Task: estimate the AM05 result for La2NiCuAs2 (space group P-6m2).
Answer: volume 20.4 A^3/atom

Q: What does PBEsol give for tetragonal GdYIn2Al4 (space group P4/mmm) (SL with (m, n) = (1, 1))?
A: The isotropic aggregate VS is 3.077 km s⁻¹ and the Debye temperature from elastic constants is 368.9 K.

Q: What does r²SCAN+D3(BJ) give for NbTe2 (space group P-6m2)?
A: The enthalpy of formation is -0.52 eV atom⁻¹.

Q: What does r²SCAN give for monoclinic Ag2Au2SnGeO4 (space group C2) (SL with (m, n) = (1, 1))?
A: The density ρ is 8.739 g/cm^3, the ⟨dNN⟩ is 2.044 Å, the a is 8.076 Å, the length of lattice vector b is 9.117 Å, the lattice parameter c is 5.764 Å and the lattice angle β of the conventional cell is 129.2 degrees.

Task: estimate the PBEsol result for monoclinic MoFe3Co (space group Cm).
Answer: magnetic moment 1.57 μB per atom

Q: What does PET-OMat-S (machine-learned potential) give for TiNiPt2Ga2 (space group Amm2)?
A: The isotropic shear modulus μ (Hill approximation) is 43.71 GPa, the VRH Young's modulus is 120.3 GPa, the highest Γ-point phonon frequency of the simulation cell is 243.4 1/cm, the Voigt-Reuss-Hill Poisson ratio ν_VRH is 0.376, the longitudinal sound speed in the polycrystalline material is 4.264 km s⁻¹ and the isotropic aggregate VS is 1.904 km s⁻¹.

Task: estimate the PBEsol result for Hf2CoSb (space group P21/m).
Answer: volume 18.8 A^3/atom

Q: What does r²SCAN give for Hf2IrPdSi2 (space group P21/c) (2 + 2 superlattice)?
A: The average DOS within approximately ±0.4 eV of the Fermi level is 0.420 states/eV per atom.

Task: estimate the HSE06 result for rhombohedral CsBiTe2 (space group R3m) (remark: doubtful).
Answer: hole eff. mass (directional harmonic avg.) 1.695 mₑ

Task: estimate the SOGGA11 result for orthorhombic Pd2AlSn (space group Pmc21) (SL with (m, n) = (1, 1)) (remark: doubtful: it includes the strain energy of another functional's geometry).
Answer: enthalpy of formation -0.70 eV atom⁻¹

Task: estimate the HSE06 result for anti-NiAs-type NbN.
Answer: calculated energy gap 0.00 eV
In the lab, NbN (δ, cubic, Fm-3m) shows a band gap of 0 eV (a metal, no gap).

Q: What does r²SCAN+rVV10 give for gamma′-TiCo3 (remark: doubtful)?
A: The enthalpy of formation is -0.19 eV atom⁻¹.

Q: What does HSE06 give for tetragonal NiPtAl4 (space group P4/mmm) (SL with (m, n) = (1, 1))?
A: The volume is 16.0 A^3/atom.

Task: estimate the WC result for BaSrMg2P2H2 (space group P3m1) (1 + 1 superlattice).
Answer: electron effective mass m* 0.39 mₑ

Q: What does HSE06 give for monoclinic Ti2Ni2SiGe (space group P21/m) (SL with (m, n) = (2, 2))?
A: The calculated energy gap is 0.00 eV.

Task: estimate the PBEsol result for orthorhombic FeCoZnSi (space group Pmma) (SL with (m, n) = (2, 2)).
Answer: volume 10.8 A^3/atom

Q: What does LAK give for hexagonal NbIr3 (space group P63/mmc)?
A: The average DOS within approximately ±0.4 eV of the Fermi level is 0.354 states/eV per atom.

Q: What does BEEF-vdW give for hexagonal TaNbB4 (space group P6/mmm) (SL with (m, n) = (1, 1))?
A: The enthalpy of formation is -0.70 eV atom⁻¹.

Task: estimate the r²SCAN result for tetragonal VMn2 (space group I4/mmm).
Answer: average DOS within approximately ±0.4 eV of the Fermi level 1.092 states/eV per atom

Task: estimate the HSE06 result for monoclinic CdHgMg4S2Te3Se (space group Cm) (SL with (m, n) = (2, 2)).
Answer: volume 29.2 A^3/atom

Task: estimate the HSE06+D3 result for a two-dimensional structure of NbS2H (bilayer, one layer rotated by 180°, S directly above Nb).
Answer: a 3.298 Å, thickness t measured between outermost atomic centres 9.604 Å and interlayer separation d (center to center) 6.361 Å

Q: What does HSE12s give for orthorhombic YNi2SiGe (space group Pma2) (SL with (m, n) = (2, 2))?
A: The average DOS within approximately ±0.4 eV of the Fermi level is 0.351 states/eV per atom.

Task: estimate the vdW-DF-C09 result for a sheet of LuOBr.
Answer: valence band maximum below the vacuum level 7.05 eV

Task: estimate the PET-OMat-S (machine-learned potential) result for monoclinic Sr2Fe2BiAsN (space group Cm) (SL with (m, n) = (1, 1)) (remark: not the ground state).
Answer: bulk elastic modulus 54 GPa